{"formula": "Ti₅Zn₄Al (110)", "sg": "P4/mmm", "case": "7.9 Å thin film", "xc": "HSE06", "theoretical band gap [eV]": 0.00}